Calculations on CdHg2ZnO4 in Cmmm with LDA yield an average volume per atom of 12.4 Å^3/atom.